Q: What does WC give for AgInBi [Imm2] (+2% uniaxial strain along [010])?
A: The theoretical bandgap energy is 0.0 eV.

Task: estimate the r²SCAN result for TiTaNb2Ru4 [Amm2].
Answer: density of electronic states g(E) within roughly 0.2 eV on either side of the Fermi level 0.872 states/eV per atom

Task: estimate the GGA-PBEsol result for In2Ga4P5As [Cm].
Answer: minimum first-shell coordination distance d_min of Ga 2.319 Å and longest Ga–neighbour distance in the first coordination sphere 2.416 Å

Q: What does DFT-LDA give for Mo4SSe7 [Cm] (+1.6% uniaxial strain along [010])?
A: The hole effective mass (harmonic mean over directions) is 0.809 m₀.